Simulation summary

Within r2SCAN+rVV10, Sb2Si3S6 in I-43m (remark: the crystal is unstable) is found to have a reaction energy for loss of solid sulfur of 0.94 eV per S atom.